First-principles data

The V_Y (q = 0) defect in YLaB4C4 (P4/m) (40-atom cell, chemical potentials of the pure elements) was studied in GGA-PBE (remark: doubtful: it includes the strain energy of another functional's geometry), where its formation enthalpy equals 3.30 eV.
Within LDA, the V_Zn (q = 0) defect (site 5 of 6) in Zn3S2Se (Cm) (36-atom cell, chemical potentials of the pure elements) (remark: doubtful: it includes the strain energy of another functional's geometry) is found to have a formation enthalpy of 3.83 eV.
Within RPBE, a neutral Si-on-Ni antisite in PtNiSi2 (Pmc21) (32-atom cell, from the pure elements) (remark: doubtful: it includes the strain energy of another functional's geometry) is found to have a formation enthalpy of 3.29 eV.
Within vdW-DF2, a neutral S vacancy in a sheet of PdS2 (24-atom cell, S-rich) (remark: doubtful: it includes the strain energy of another functional's geometry) is found to have a formation enthalpy of 1.24 eV.